First-principles data

formula	symmetry	system	functional	remark	result
amorphous oxide of In and Zn in the atomic ratio 1:3	-	O atom (bonded to 4 Zn at 1.92 to 2.12 Å), sample 7, generated by quenching, no defect introduced	r²SCAN	such values missed their lab check; a learned potential made the glass	¹⁷O QCC (C_Q) 1.81 MHz; ηQ 0.52
zincblende aluminium arsenide	F-43m	As-site B (B_As), charge q = 0, 2S = 2	r²SCAN	rough, as its electronic state depends on the k-points; sensitive to a small gap between the defect's levels	B self-force constant along the softest principal axis 6.4 eV/Å²; B self-force constant in the principal direction of intermediate stiffness 6.4 eV/Å²; B self-force constant along the stiffest principal axis 12.3 eV/Å²